DFT results

formula & system & theory & remark & BE(In 3d5/2) relative to E_vac of the surface prior to adsorption (single-line experimental calibration) [eV] \\
\hline
(111) facet of In2O3 in the bixbyite structure, hydroxylated to 3.4 bridging OH per nm² & surface In atom (bonded to 6 O; 1.7 Å below the adsorbate-free surface's top heavy atom) beside reacted HCl (split into Cl (on In) and H (on O)), coverage = 0.56/nm2 & HSE06 ΔSCF on r2SCAN+rVV10 geometries & its lab check passed, but had no case like this; its calibration, in a metal, may not carry over; other products may be lower & 448.66 \\
bare InP(110) & surface In atom (bonded to H and 3 P; 0.1 Å below the adsorbate-free surface's top heavy atom) beside the adsorbed product of the step H2 → H* + H* (H2 dissociates at a bond to H), coverage 0.68 per nm² & r2SCAN ΔSCF on r2SCAN+rVV10 geometries & its lab check passed, but had no case like this; its calibration, in a metal, may not carry over; the product may have lower forms & 449.02 \\